Computed values

compound  space group  case  method  result
Ru  P63/mmc  cleavage through a sheet of Au on Ru sites in the (0001) plane, 3.95 Au per nm² or 1 per 4 primitive cells of the plane, neutral cell, cut between atomic planes 2.13 Å apart  r²SCAN  unrelaxed separation energy at an opening displacement of 2.2 Å 4.501 J/m²; rigid separation energy in the large-separation limit 4.899 J/m²
CoSi2  Fm-3m  (111) cleavage with Fe replacing Co atoms at the fracture plane, fluorite-type structure, 2.05 Fe per nm² (1 per 4 primitive surface cells), charge-neutral cell, cleaved between atomic planes 1.53 Å apart, Si-terminated on both sides  r²SCAN  unrelaxed separation energy at an opening displacement of 0.25 Å 0.411 J/m²; unrelaxed separation energy at an opening displacement of 0.45 Å 1.005 J/m²; unrelaxed separation energy at an opening displacement of 0.65 Å 1.585 J/m²; unrelaxed separation energy at an opening displacement of 0.9 Å 2.189 J/m²; unrelaxed separation energy at an opening displacement of 1.4 Å 2.923 J/m²; unrelaxed separation energy at an opening displacement of 2.2 Å 3.252 J/m²